DFT results

r²SCAN predicts that the (31-1) Zr4BN2 surface [C2/m, #12] (slab: large) has a H adsorption energy (r2SCAN) of -1.08 eV.